## GaSb, substitutional Ti on the Ga site
DFT-HSE06 results
distance from the Ti atom to its nearest neighbour, Sb (charge 0): 2.70 Å
displacement of the Ti atom from the lattice site (charge 0): 0.15 Å
distance from the Ti atom to its nearest neighbour, Sb (charge -1): 2.70 Å
displacement of the Ti atom from the lattice site (charge -1): 0.06 Å

## underdense amorphous InGaZnO4 of density 4.75 g/cm³, In atom (bonded to 5 O at 2.03 to 2.26 Å), pristine structure from quench run 8
r²SCAN with semicore states results
remark: such values missed their lab check, which had only other elements; a learned potential made the glass
quadrupole coupling C_Q of ¹¹⁵In: 247 MHz

## wurtzite GaN (P63mc), Au on Ga's site, in its lowest form at each charge
DFT-HSE06 results
remark: a doubtful electronic state; not checked against measurements
transition level above the valence band top at a hydrostatic volume change of -1.5% (0/-1): 1.588 eV
transition level above the valence band top at a hydrostatic volume change of +1.5% (0/-1): 1.555 eV
transition level above the valence band top at +2% biaxial strain in the (001) plane (0/-1): 1.425 eV
transition level above the valence band top at -1% strain under uniaxial stress along [100] in the most favourable orientation (0/-1): 1.563 eV
transition level above the valence band top at +1% strain under uniaxial stress along [100] in the most favourable orientation (0/-1): 1.568 eV

## the gas-phase reaction SiCl3CH2CHCH2 → CH2CHCH2Cl + SiCl2
optB88-vdW//PBE0-D3(BJ) results
remark: not checked against measurements
reaction enthalpy at 298 K: 279.0 kJ/mol